Computed values

compound; symmetry; system; functional; remark; result
LaFeSnN; P4/nmm, no. 129; -; SOGGA; -; "density of states within about 0.4 eV of the Fermi energy 0.443 states/eV per atom; spin polarisation in the vicinity of the Fermi level -19.75 %; largest single-site spin moment (m_max) 2.212 Bohr magnetons"
CoAgAl2 (100) surface; I-4m2, no. 119; 7.3 Å thin film; GGA-PBEsol; -; work function 4.34 eV
V3Zn2N (001) surface; P4132, no. 213; 4.9 Å thin film; r²SCAN+rVV10; -; calculated E_gap 0.00 eV
TaW4N5; Cm, no. 8; O_i^{×} center, pure-element reservoirs, 30-atom supercell; BLYP; doubtful: it includes the strain energy of another functional's geometry; ΔEf 4.55 eV
Zr3FeAl3Si2; P-62m; -; HISS; -; density of states within about 0.2 eV of the Fermi energy 0.404 states/eV per atom
Mg5PdAl; P4/mmm, no. 123; Cu_Mg center (14-fold site), 1-in-20 replacement; HSE; -; density of states within about 0.4 eV of the Fermi energy 0.303 states/eV per atom
Po2Bi2S; R-3m, no. 166; sheet, layer count 1; DFT-LDA; -; average electron effective mass 0.05 m_0
Au2CuSn3 (100) surface; C2/m, no. 12; 13.0 Å thin film; r²SCAN; -; work function 4.60 eV